DFT results

Task: estimate the TASK on r2SCAN+rVV10 geometries result for a shorted metal-ferroelectric-metal structure of Pca2_1 Hf0.5Zr0.5O2(001) with Ta(110) as top and bottom electrodes (8 cation planes thick, ordered alloy, bcc Ta strained to fit the film, abrupt single-domain model, polarization counted from cubic fluorite) (remark: the same calculation in r2SCAN+rVV10 missed its lab check; includes any change in the interface's bonding).
Answer: Δφ_Bn on switching P from pointing toward the electrode to pointing away from it -0.63 eV